r2SCAN+rVV10 run on Ca2PbSnO6 in #14, (010) slab, slab thickness = 8.7 Å finished: CBM depth below vacuum = 5.13 eV
rMS-RPBEl run on CsBr in #194, (11-20) slab, slab thickness = 12.4 Å finished: CBM depth below vacuum = 0.88 eV
HISS run on MnS2O6F2 in #147, two-dimensional (2D) nanosheet, 1-layer finished: CBM depth below vacuum = 1.31 eV
LDA run on HgZn2S2Se in #160, (11-20) slab, slab thickness = 5.9 Å finished: CBM depth below vacuum = 4.14 eV
PBEsol run on Ga3PAs2, (010) film, about 10 Å thick ({10-10} on the underlying hexagonal axes) finished: CBM depth below vacuum = 3.95 eV
HISS run on YInSe2 in #160, (11-20) slab, slab thickness = 6.1 Å finished: CBM depth below vacuum = 2.66 eV
HSE12 run on BaMgF4 in #36, (010) slab, slab thickness = 14.6 Å finished: CBM depth below vacuum = 0.79 eV
optB88-vdW run on GaAlNSb in Cc, (010) surface, 3.7 Å film finished: CBM depth below vacuum = 3.71 eV